DFT results

Task: estimate the r²SCAN result for an O atom (neighbours Ga at 1.83 Å (which has 5 O), Ga at 1.93 Å (5 O), In at 2.15 Å (5 O); 1.93 Å from the defect) at an O vacancy holding one H (charge -1; as H on metal; the missing O was bonded to 1 In and 2 Ga; nearest metals Ga at 1.6 Å, Ga at 2.2 Å, In at 2.5 Å, Ga at 2.7 Å and Ga at 3.5 Å) in In-Ga-Zn oxide (amorphous, 2:3:1 metal atomic ratio) (remark: not checked against measurements; a learned potential made the glass; it may ionize in a larger cell; metals trap two of the electrons, and in HSE06 such forms are almost never as stable as charge +1; without the cell's charged background, about 0.2 eV higher per unit of positive charge; with the core hole its sign may differ).
Answer: initial-state O 1s binding-energy shift (relative to its element's mean in the defect-free film) -0.53 eV and initial-state O 1s binding-energy shift (relative to the same atom without the defect) -1.17 eV

Task: estimate the r2SCAN-D4//ωB97X-D3(BJ) result for an intermediate in the gas-phase addition of BH$_{3}$ to VOCl$_{3}$ to form VH(BH$_{2}$O)Cl$_{3}$ (singlet state, after bond formation but before bond cleavage) (remark: not checked against measurements).
Answer: enthalpy at 298 K relative to the separated reactants -52.7 kJ/mol

Q: What does r²SCAN give for S substituting for Ru at the coincidence interface of RuAl(110) with Ta-terminated WC-type TaN(0001) (1 solute per 1.51 nm², 6:10 surface unit cell match, twist angle 24.7°, TaN strain 1.6% and -0.5%) (remark: this method missed its lab check; an idealized interface, with no sites tried inside the TaN; the host has moments that may be an artifact; the conductor would break within itself first)?
A: The Rice-Wang change in the work of separation per solute atom (negative if embrittling) (solute on the TaN fracture surface) is -3.65 eV and the change in the work of separation per area (solute on the TaN fracture surface) is -0.39 J/m².

Q: What does LDA give for rutile TiO$_{2}$ with 1 Ti replaced by Al and 1 interstitial hydrogen in a supercell of 8 formula units (single-domain (001) film at 0 K, biaxial strain of +2%, lowest-energy atomic arrangement found, space group P1, ideal rutile basis with a ≤ b, constant-strain values) (remark: the same calculation in r2SCAN+rVV10 missed its lab check; r2SCAN+rVV10 missed a lab check of how strain shifts anatase's soft mode; undoped rutile TiO2 comes out much too soft)?
A: The polarization induced by 1 MV/cm (normal to the film, in the softer sense) is 12.29 μC/cm² and the energy density stored at 1 MV/cm (normal to the film, in the softer sense) is 5.79 J/cm³.